compound & space group & system & method & remark & result \\
\hline
GaSb & - & (11-20) slab, with a thickness of about 8 Å & PBE+D4 & - & E$_{vac}$ − E$_{CBM}$ 3.73 eV \\
orthorhombic NiSi (100) & Pnma, no. 62 & d$_{slab}$ = 5.0 Å & LDA & - & average nearest-neighbor distance ⟨d$_{NN}$⟩ 2.243 Å; distance between the top and bottom atomic planes of the slab 4.089 Å; shortest interatomic distance d$_{min}$ 2.227 Å \\
SnGe2SeTe2 & P3m1 & - & r²SCAN & - & computed energy gap 0.66 eV \\
monoclinic Cd$_{2}$Mg$_{3}$Te$_{6}$Zn (010) & Cm, no. 8 & d$_{slab}$ = 20.4 Å & PBEsol+D3 & - & ionization energy 5.44 eV \\
monoclinic NiO$_{6}$V$_{2}$ & C2/m, no. 12 & - & rev-vdW-DF2 & - & ΔE$_{f}$ -2.11 eV per atom \\
tetragonal Ba$_{3}$O$_{5}$Si & I4/mcm, no. 140 & - & HSEsol & - & computed largest eigenvalue gap in the neighborhood of the Fermi level 4.828 eV; computed HOMO-LUMO gap 4.828 eV \\
tetragonal Al$_{5}$Mg$_{2}$ & I4/mmm, no. 139 & Cd substitutional on Mg, 1-in-10 replacement & PBE & doubtful: it includes the strain energy of another functional's geometry & substitution energy 0.20 eV \\
orthorhombic AgAu$_{2}$NiSn$_{2}$ & Cmcm, no. 63 & - & PBE & - & average volume per atom 19.8 Å³/atom \\
trigonal Al$_{2}$Ru$_{3}$Si & P-3m1, no. 164 & - & LDA & doubtful: it includes the strain energy of another functional's geometry & enthalpy of mixing ΔH$_{mix}$ from the Pm-3m end members RuAl and RuSi -58.36 meV/atom \\
wurtzite AlAs & P63mc & neutral Al vacancy, 72-atom cell, Al-rich & PBE+D3 & doubtful: it includes the strain energy of another functional's geometry & energy of formation 3.83 eV \\
β-N$_{4}$Si$_{3}$ & - & Ga substitutional on Si, 1-in-12 replacement & PBEsol & doubtful: the moment doesn't fit the electron count, so bands are partly filled on this k-mesh & M$_{tot}$ per cell 0.729 Bohr magnetons; maximum local spin moment 0.138 Bohr magnetons \\
orthorhombic AlClO & Pmmn, no. 59 & two-dimensional crystal, 2-layer stack & PBE+D3(BJ) & - & ionization energy 7.85 eV \\
triclinic AsP$_{2}$Sb & P1, no. 1 & - & PBEsol0 & doubtful: it includes the strain energy of another functional's geometry & enthalpy of mixing ΔH$_{mix}$ from the Cmc21 end members AsP and SbP 22.27 meV/atom \\
ScInN2 & Pmm2 & - & r²SCAN & - & lattice parameter a 3.253 Å; cell length b 4.607 Å; unit-cell parameter c 9.683 Å \\
SbPbAsO6 & P312 & (11-20) surface, 10.4 Å film & r²SCAN & - & ionization energy 7.44 eV \\
awaruite (FeNi$_{3}$) & - & (111) slab, d$_{slab}$ = 4.0 Å & PBEsol & - & net magnetization 1.16 μB/atom \\